Calculated properties

PBEsol ΔSCF on r²SCAN+rVV10 geometries gives a surface Mo atom (bonded to O and 10 Mo, and to Cl of the adsorbate; 1.1 Å below the adsorbate-free surface's top heavy atom; one of 4 alike) beside reacted Si2Cl6 (split into Cl4Si2 (on O) and 2 × Cl (on Mo)) on Mo(110)-(2×1)-O (θ = 1/2, 3-fold hollow sites) (coverage 0.89 per nm²) (remark: its lab check passed, but had no case like this; other products may be lower) a Mo 3d5/2 core-electron binding energy (CEBE) from E_F on a scale anchored to one measured line of 228.07 eV and a ΔE_B(Mo 3d5/2) relative to the substrate line of 0.18 eV.
CCSD(T)//PBE0-D3(BJ) gives the gas-phase reaction AlH2(CH3O) → AlH3 + HCHO (remark: the same calculation in ωB97M-V missed its lab check) a reaction enthalpy at 298 K of 221.8 kJ/mol.
HSE06 on r²SCAN+rVV10 geometries gives an M-phase (P21/c) HfO2 (001) film with 6 layers of metal ions and vacuum on both sides (2×1 cell, bare) (remark: not checked against measurements; the k-mesh can miss a band edge) an E_vac − E_VBM averaged over both surfaces of 8.11 eV, a depth of the conduction band minimum below the vacuum level, averaged over both faces of 2.85 eV and a calculated E_g (counting any surface states) of 5.26 eV.
DFT (r2SCAN) gives an oxygen monovacancy in alpha-Al2O3 in R-3c (net spin 0 μB at charge +2 and 1 μB at charge +1) a mass-weighted lattice relaxation ΔQ between the +2 and +1 charge states of 1.80 amu^½ Å and a maximum displacement of any atom between the q = +2 and q = +1 geometries of 0.18 Å.
HSE06-D3(BJ)//r²SCAN+rVV10 gives the reaction O-H* + TaCl5 → O-TaCl4* + HCl on amorphous SiO2 with 4.1 OH/nm² (1.45 nm² cell) (remark: not checked against measurements; one patch of a glass that a learned potential made; the slab has a lower form) an energy change of reaction from isolated reactants to adsorbed products of -1.17 eV, a reaction energy from the separated reactants to the separated products of -0.94 eV and a desorption energy E_des of the gas-phase product of 0.23 eV.
transition-state theory on ωB97M-V//PBE0-D3(BJ) gives the gas-phase reaction Hf(MeCp)2Me(OMe) + HF → Hf(MeCp)2MeF + MeOH (remark: not checked against measurements; the reactants first form a complex; the barrier from the reactants' complex may be much higher) a base-10 logarithm of the per-molecule reaction rate in s⁻¹ at 200 °C and p(co-reactant) = 100 Pa of 4.3, a base-10 logarithm of the per-molecule reaction rate in s⁻¹ at 300 °C and p(co-reactant) = 100 Pa of 3.9 and a base-10 logarithm of the per-molecule reaction rate in s⁻¹ at 400 °C and p(co-reactant) = 100 Pa of 3.6.
optB88-vdW//rev-vdW-DF2 gives cleavage of CHNH* into CH* and NH* on PtSi(011) terminated by Si (axis convention b < a < c) (remark: the same calculation in rev-vdW-DF2 missed its lab check) an activation energy from the adsorbed reactant of 1.99 eV.
ωB97M-V//ωB97X-D3(BJ) gives the gas-phase dissociation P(iPr)Cl2⁺ → PCl2 + iPr⁺ (remark: not checked against measurements) an energy of dissociation at 0 K of 1.27 eV.
ωB97M-V/C-PCM//B3LYP-D4 gives the aqueous cleavage of the Si-F bond of SiF3-F by HO2⁻ (keeping its O-O bond) (3 further explicit waters, etchant at 1 mol/L, an alternative to the lowest path found, associative path) (remark: this method missed its lab check; rough, as a constrained structure stands in for a saddle) a free energy of activation ΔG_act (25 °C, max. rise from reactants or any prior minimum) of 72.8 kJ/mol.
PBEsol ΔSCF on r²SCAN+rVV10 geometries predicts that a surface Rh atom (bonded to 9 Rh, and to C of the adsorbate; 0.1 Å above the adsorbate-free surface's top heavy atom) beside intact adsorbed hexafluoroacetylacetone (enol) on bare (111)-oriented rhodium surface (coverage 1.01 per nm²) (remark: its lab check passed, but had no case like this) has a Rh 3d5/2 core-electron binding energy (CEBE) from E_F on a scale anchored to one measured line of 306.94 eV and a ΔE_B(Rh 3d5/2) relative to the substrate line of -0.28 eV.
hybrid DFT (HSE06) predicts that interstitial H near the interface of amorphous SiO2 on amorphous InGaZnO4 (6.0 Å into the amorphous SiO2 from interface 2, bonded to 1 O at charge +1, bonded to 1 Si at charge -1) (remark: one site in one model; one charge is only metastable; its depth differs with its charge; this method missed its lab check; includes rebonding) has a 1D configuration coordinate offset ΔQ, charge states +1/0 of 11.7 amu^½ Å.
DFT (r2SCAN) gives Ge-doped t-Hf0.5Zr0.5O2 (P42/nmc, 6.25% Ge on cation sites) (clamped to the polar phase's (111) plane at 0% biaxial strain, in its own lowest orientation, one quasi-random Hf15Zr15Ge2O64 cell) (remark: not checked against measurements; the tetragonal cell has distorted in this method) a min(a_pc, b_pc, c_pc) of 5.057 Å, a middle pseudocubic lattice parameter of 5.083 Å and a maximum pseudocubic lattice parameter of 5.259 Å.
PBE0-D3(BJ)/SMD//B3LYP-D4 with 12 explicit outer waters gives the reaction [YF2(H2O)6]⁺(aq) ⇌ [YF2(OH)(H2O)5](aq) + H⁺(aq) (remark: the same calculation in ωB97M-V/SMD missed its lab check; the method's mean absolute error on like measurements is 2.2 log units) a −log₁₀ K_a (T = 25 °C) of 7.7.
RPBE + harmonic transition-state theory on rescaled r²SCAN geometries and vibrations predicts that fluorine diffusing interstitially in Al3Ti in I4/mmm (in the fastest direction, within the (001) plane) (remark: not checked against measurements) has a common logarithm of the diffusion constant in m² s⁻¹ at 100 °C of -9.1, a common logarithm of the diffusion constant in m² s⁻¹ at 400 °C of -8.2, a common logarithm of the diffusion constant in m² s⁻¹ at 800 °C of -7.7, an Arrhenius activation energy E_a of diffusion at 400 °C of 0.15 eV and a log10 of the diffusion pre-exponential factor D_0 (m²/s) at 400 °C of -7.0.
r²SCAN+rVV10 predicts that the reaction Si-O + HBr → Si-Br + H-O of one molecule with one Si-O bond in CH2-bridged OSG (SiCOH) with CH2 at 25% of the bridging sites (modeled as Si32C16O48H32) (at one 1.64 Å bond picked for a low transition state, with the attacked Si bonded to 3 O and 1 C, and the leaving O to 2 Si at an angle of 135° to the bond, at the transition state) (remark: the glass is a bond-switching model) has a net Bader charge of the silicon atom under attack of 2.94 e, a q_Bader(leaving O) of -1.48 e, an atoms-in-molecules (AIM) net charge of the molecule's bromine of -0.66 e and a transferred-H Bader charge of 0.66 e.
r²SCAN ΔSCF on r²SCAN+rVV10 geometries predicts that a C atom (in C3H9Si; bonded to 3 H and Si; one of 3 alike) of reacted SiHMe3 (split into C3H9Si (on O) and H (on Ru)) on Ru(0001), with a quarter layer of O in hcp hollows (2×2) (coverage 0.99 per nm²) (remark: not checked against measurements; other products may be lower; the hole is probably overscreened in this small cell) has a core-level C 1s binding-energy shift (relative to C bonded to 3 H and Si in gaseous SiHMe3, after adding the adsorbate-free surface's work function) of -0.56 eV and a final-state (screening) part of the C 1s shift (relative to C bonded to 3 H and Si in gaseous SiHMe3, after adding the adsorbate-free surface's work function) of -1.67 eV.
DFT (r2SCAN) gives an O atom (bonded to 1 In, 1 Ga and 1 Zn; 3.52 Å from the defect) at an O vacancy holding one H (charge +1; as H on metal; the missing O was bonded to 2 In and 1 Ga; nearest metals Ga at 1.7 Å, In at 2.1 Å, In at 3.3 Å, In at 3.5 Å and Ga at 3.6 Å) in amorphous In-Ga-Zn oxide (In:Ga:Zn = 2:3:1) (remark: such values missed their lab check; a learned potential made the glass) a C_Q(¹⁷O) of 5.11 MHz and a η (EFG) of 0.75.
a collision-limit estimate on r²SCAN-D4//PBE0-D3(BJ) predicts that the gas-phase reaction GeMe3(OSiMe3) → GeMe3 + OSiMe3 (remark: not checked against measurements) has an upper-limit estimate of log10(k_∞ / s⁻¹) at T = 200 °C of -29.0, an upper-limit estimate of log10(k_∞ / s⁻¹) at T = 300 °C of -20.5 and an upper-limit estimate of log10(k_∞ / s⁻¹) at T = 400 °C of -14.6.
DFT (r2SCAN) predicts that interstitial H in a non-crystalline In-Ga-Zn mixed oxide (In:Ga:Zn = 3:2:1 by moles of metal) (charge -1, as a hydroxyl whose O is bonded to Ga at 2.15 Å, In at 2.26 Å, In at 2.40 Å, with the next O 1.73 Å from H) (remark: a learned potential made the glass; this method's wavenumbers just missed their lab check) has a harmonic vibrational frequency of the O-H stretch of 3077 cm-1, an O–H bond length of 0.998 Å and a net atomic charge of H from Bader analysis of 0.61 e.
r²SCAN on r²SCAN+rVV10 geometries predicts that an O atom (bonded to N) of intact adsorbed N2O on Ir(111)-(2×2)-O (θ = 1/4, fcc sites) (coverage 0.98 per nm²) (remark: at best metastable, as a reacted form is lower) has an atoms-in-molecules (AIM) charge on O in the ground state of -0.28 e, a final-state Bader charge of O, including the core-hole charge of -0.30 e and an increase in the adsorbate's Bader electron population with the core hole (an overestimate of the charge transfer) of 0.71.
rev-vdW-DF2//r²SCAN+rVV10 predicts that the reaction GeCl2(g) + Cl* → GeCl3* (insertion in a surface bond) at a surface Si atom on Cl-terminated Si(110) (1.25 nm² cell) (remark: not checked against measurements; includes the strain of a crowded layer) has an adsorption energy of the reactant before it reacts (negative values mean binding) of -0.40 eV and an E_rxn (product vs. separated reactants) of 0.39 eV.
hybrid DFT (HSE06) gives a phosphorus monovacancy in GaP (charge -2, spin 1/2, about C2 symmetry, nucleus: P with 4 Ga at 2.34 to 2.39 Å, 4.49 Å from the atom with the most spin, mean of 2 alike) (remark: this charge is never the stable one) an atomic spin population (Voronoi partitioning) of 0.025 electrons, a l = 0 projected spin population in the atom's PAW sphere of 0.003 electrons, a p-orbital spin population in the atom's PAW sphere of 0.011 electrons and a N_d↑ − N_d↓ in the atom's PAW sphere of 0.001 electrons.
DFT (r2SCAN) gives an O atom (bonded to 4 In; 2.76 Å from the defect) at an O vacancy holding one H (charge +1; as H on metal; the missing O was bonded to 2 In, 1 Ga and 1 Zn; nearest metals In at 2.1 Å, Zn at 2.2 Å, In at 2.2 Å, Ga at 2.4 Å and In at 3.6 Å) in In-Ga-Zn oxide (amorphous, 10:1:1 metal atomic ratio) (remark: such values missed their lab check; a learned potential made the glass) a C_Q(¹⁷O) of 2.70 MHz and a η (EFG) of 0.60.
transition-state theory on r²SCAN+rVV10 gives a single Pt adatom on Pt(110)-(1×2), with missing rows (remark: this method missed its lab check on barriers; the program warned about an electronic state; the slab's magnetism may be an artefact) a single-path hopping rate in the second most favorable direction at 25 °C of 4.2e-17 s⁻¹, a single-path hopping rate in the second most favorable direction at 100 °C of 2.6e-11 s⁻¹, a single-path hopping rate in the second most favorable direction at 250 °C of 0.00010 s⁻¹ and a single-path hopping rate in the second most favorable direction at 400 °C of 0.46 s⁻¹.